Simulation summary

| Formula | Symmetry | Case | Method | Remark | Ideal tensile strength (first peak of the true stress) [GPa] | Ratio of the ideal strength to the Young's modulus |
|---|---|---|---|---|---|---|
| WSi₂ | No. 139 | C11b crystal, stretched in the [101] direction, cell otherwise free to relax | r2SCAN | this method missed its lab check; in r2SCAN an instability sets in before the peak | 39.1 | 0.073 |